Computed values

- orthorhombic W₂O₃S₃ (Cmm2): rev-vdW-DF2 formation enthalpy -1.1 eV/atom